First-principles data

compound	space group	system	method	remark	result
D019 Ti3Sn	P63/mmc	Cd substituting for Sn, 1 in 6	MACE-MPA-0 (machine-learned potential)	-	substitution energy E_sub 1.38 eV
Pt5S2Se3Te5	#156	-	r2SCAN+D3(BJ)	-	electronic density of states near the Fermi level (within about 0.4 eV) 0.289 states/eV per atom
Rb2NbF2Br4	C2/m	(110) surface, 5.9 Å film	v2-sregTM	doubtful: a missing or small moment may come from starting with too little spin, or none	calculated Eg 0.00 eV
La2NiAgZn	P21/m	-	rVV10	-	electronic density of states near the Fermi level (within about 0.4 eV) 0.811 states/eV per atom
ε-FeSi-type NiSi	-	Ru substitutional on Si, 1 out of 16	rev-vdW-DF2	doubtful: it includes the strain energy of another functional's geometry	substitution energy E_sub -1.20 eV
MgSr2Zn	#123	(110) surface plane, 5.5 Å thick	PBEsol	doubtful	electronic density of states near the Fermi level (within about 0.2 eV) 0.879 states/eV per atom
Ge4Ni2Pd	#166	neutral missing Ge atom (10-fold site), 28-atom supercell, elemental reference states	r²SCAN	-	defect formation energy 1.00 eV
CuFHO	#14	Zn substitutional on Cu, 1 out of 8	vdW-DF-C09	doubtful	calculated largest energy gap near the Fermi level 2.097 eV
BaSrTe2	#123	-	r²SCAN	-	E_f -2.06 eV atom⁻¹
NiAs-type SnCu	P63/mmc	Al substituting for Sn, 1 in 16	r²SCAN	-	a 4.113 angstrom; unit-cell parameter c 5.020 angstrom; ⟨d⟩ from the doped site to its 6 NNs 2.619 angstrom; relative change in mean atomic volume -1.291 %
CaSr2	#139	(110) surface plane, 5.8 Å thick	r2SCAN+D4	-	surface energy 0.41 J m-2
Ga3In2PSb4	#160	(11-20) surface plane, 6.5 Å thick	r²SCAN	-	VBM depth below vacuum 5.00 eV
LuPtP	P-6m2	(11-20) surface, 10.1 Å film	PBEsol	-	surface energy 1.63 J m-2
Bi2MgSn	#122	(110) surface plane, 9.5 Å thick	PBEsol	-	surface energy 0.38 J m-2
Al7As3Sb4	#160	P substitutional on As (site 2 of 3), 1 out of 12	DD-r2SCANH	-	calculated largest energy gap near the Fermi level 1.339 eV; calculated ε(lowest unoccupied) − ε(highest occupied) 1.339 eV
AlGaN3Sc	#36	Y substitutional on Sc, 1 out of 4	PET-OMat-S+D3(BJ) (machine-learned potential)	-	substitution energy E_sub 0.69 eV